Calculated properties

splitting of chemisorbed SiHF3 into adsorbed SiF3 and a hydrogen adatom on Si-terminated Mo5Si3(110) was studied in harmonic transition-state theory on RPBE//rev-vdW-DF2 (remark: the saddle is mainly another motion than the bond's breaking), where its log10 kb (s⁻¹ per site, unit coverages) at 300 °C equals 4.3 and its log₁₀ of the surface reaction probability per collision from the gas phase at 300 °C equals -7.1.

Within PBEsol + Boltzmann transport, flat, uncovered fcc-Cu(210) surface without adsorbates (1×1 lateral periodicity) (remark: the same calculation in r2SCAN missed its lab check) is found to have a drift-momentum loss fraction 1 − p on electron scattering (specular = 0) of 0.502, a Δρ·d per surface, thick-film limit, averaged over current directions of 6.38 μΩ cm nm, a resistivity increase due to surface scattering times film thickness, per surface, for thick films carrying current along [001] of 7.55 μΩ cm nm, a resistivity increase due to surface scattering times film thickness, per surface, for thick films carrying current along [1-20] of 5.22 μΩ cm nm, a 1 - p, unrelaxed (0 for a specular surface) of 0.515 and a slope of film resistivity versus inverse thickness per surface, thick-film limit, if surface scattering were fully diffuse of 12.70 μΩ cm nm.

S in an interstitial position in Rh [Fm-3m] (lowest-energy site, S coordinated by 6 Rh) was studied in r²SCAN (remark: rough, from a coarse k-mesh), where its V_rel equals 19.1 Å3.

Within transition-state theory on HSE06-D3(BJ) on r2SCAN+rVV10 geometries, a single H atom on a pristine freestanding h-BN monolayer (remark: not checked against measurements; bonds of the sheet break open; the atom probably desorbs more easily than it passes; rough, by a factor of ten or more; no tunnelling) is found to have a log10 of the rate constant in s⁻¹ for crossing the barrier through the sheet from the landing site at 25 °C of -46.0 and a log10 of the rate constant in s⁻¹ for crossing the barrier through the sheet from the landing site at 400 °C of -14.1.

Within transition-state theory on rev-vdW-DF2//r2SCAN+rVV10, the reaction O-H* + Mo(C6H6)2 → O-Mo(C6H6)(C6H6·H)* at a full inhibitor layer of acetic acid (bound by AcOH + OH* → C2H3O2* + H2O; 3.4 per nm²) on amorphous SiO2 surface bearing 4.1 OH groups per nm² (1.45 nm² surface unit cell, gas-phase pressure of 10 Pa) (remark: not checked against measurements; a structure isn't fully relaxed; one patch of a glass that a learned potential made; the product can fall back, so it assumes a further step that takes 1 s; the slab has a lower form; with estimated vibrations) is found to have a common logarithm of the net per-site reaction rate in s⁻¹ at 150 °C, competition from other reactions ignored of -31.1, a common logarithm of the net per-site reaction rate in s⁻¹ at 250 °C, competition from other reactions ignored of -27.9 and a common logarithm of the net per-site reaction rate in s⁻¹ at 350 °C, competition from other reactions ignored of -25.6.

the gas-phase dissociation ZnEt(NEtMe) → ZnEt + NEtMe was studied in B2GP-PLYP-D3(BJ)//ωB97X-D3(BJ) (remark: not checked against measurements), where its bond strength (BDE, 0 K) equals 2.96 eV.

Within RPBE + transition-state theory with r2SCAN vibrations, Al vacancy in LiAl [Fd-3m] (remark: the same calculation in r2SCAN missed its lab check on diffusion in compounds; its lowest form is Li vacancy plus Li on Al's site) is found to have a log₁₀ of the defect's own diffusivity (cm²/s, not multiplied by defect concentration) at 300 °C of -12.9.

an isolated pair of neutral B and Si atoms (lowest electronic state found) was studied in scalar-relativistic r2SCAN, where its ε_HOMO(R = 0.07 Å) equals -2.24 eV, its ε_HOMO(R = 0.1 Å) equals -2.20 eV, its ε_HOMO(R = 0.125 Å) equals -2.15 eV, its ε_HOMO(R = 0.15 Å) equals -1.87 eV, its ε_HOMO(R = 0.2 Å) equals -6.71 eV and its ε_HOMO(R = 0.25 Å) equals -7.75 eV.